r2SCAN+rVV10 predicts that the ligand transfer F* + SiCl3(CH3) → Cl* + SiFCl2(CH3), which hands Cl to a top La atom (originally bonded to 9 F) on LaF3(0001) (1.33 nm² supercell) (remark: other bonds change too) has a bond distance of the new Cl–La bond in the final state of 3.05 angstrom.